Compound & Space group & Case & expt. & Theory & Remark & Result \\
\hline
Ti2Fe3S4 & Cm & - & - & HSE06 hybrid DFT & doubtful & largest local magnetic moment (spin contribution) 3.063 μB \\
InFeF6 (indium iron fluoride) & P-1 & uniaxially strained by -1.5% along [11-20] & - & PBEsol+SOC & - & largest local magnetic moment (spin contribution) 4.148 μB; maximum absolute m_orb over all atomic sites 0.013 μB \\
LiSrCuF6 (lithium strontium copper fluoride) & P312 & uniaxially strained by +1.5% along [1-100] & - & r2SCAN+D4 & - & largest local magnetic moment (spin contribution) 1.238 μB; strain energy 0.494 meV atom⁻¹; σ_uniaxial (tensile > 0) 0.814 GPa \\
VSnO4 (vanadium tin oxide) & Cmmm & - & - & AM05 & - & largest local magnetic moment (spin contribution) 0.989 μB \\
NiO2F2 & P-1 & same cell size and shape as PdO2F2 & - & LDA+U & - & largest local magnetic moment (spin contribution) 1.432 μB \\
YMoSi (yttrium molybdenum silicide) & P4/nmm & - & - & DFT (PBEsol) & - & largest local magnetic moment (spin contribution) 0.018 μB \\
nickel oxide (NiO) & R-3m & uniaxial [11-20] strain of -2.25%, laterally clamped & unstrained NiO (rhombohedral, R-3m): ordered moment 2 μB (for Ni, neutron diffraction) & MS0 & - & largest local magnetic moment (spin contribution) 1.591 μB \\
Ge2NiF6 & P-3 & - & - & DFT-LDA & - & largest local magnetic moment (spin contribution) 1.619 μB \\